{"formula": "K2NbO6Ta", "sg": "Cm", "case": "neutral missing K atom (site 1 of 2), 30-atom cell", "xc": "DSH", "remark": "doubtful: the k-mesh, or the interpolation on it, may be too coarse", "calculated largest eigenvalue gap in the neighborhood of the Fermi level [eV]": 3.380, "experiment": "undoped KTa0.5Nb0.5O3 (alloy): band gap = 3.6 eV"}